Sc2Al3Ge [R-3m] was studied in r2SCAN+SOC, where its energy of formation equals -0.54 eV/atom.
BaSrAuGa [R3m] was studied in hybrid DFT (HSE06), where its energy of formation equals -0.53 eV/atom.
Within DFT (r2SCAN), TaVNi6 [Cmmm] ([100] axis strained uniaxially by +1%) (remark: without LO-TO splitting) is found to have a top optical phonon of 279 cm-1.
Sr2In2Al2Te5Se3 [P1] was studied in DFT (r2SCAN), where its mean distance from Se to its 2 nearest neighbours equals 2.527 Å.
Within DFT (r2SCAN), Al2Ni3In [R-3m] is found to have a density of 6.864 g/cm³, a mean distance to the nearest neighbour of 2.517 Å, a lattice constant a of 4.866 Å, a lattice constant c of 12.20 Å and a mean distance from the Al site to its 16 nearest neighbours of 2.915 Å.
Ag4SrSb2 [R-3m] (on the lattice of Ag4SrAs2) was studied in HISS, where its density of states within about 0.2 eV of the Fermi level equals 0.119 states/eV per atom.
Within WC, Zr2CN [Pnnm] is found to have a density of states within about 0.2 eV of the Fermi level of 0.377 states/eV per atom.
D03-ordered Fe3Al (under biaxial strain of +2% in the (001) plane, other dimensions fixed) was studied in DFT (PBEsol), where its net moment equals 1.49 μB/atom. In experiments on unstrained Fe3Al (Fm-3m), the saturation moment per atom is 1.3 μB.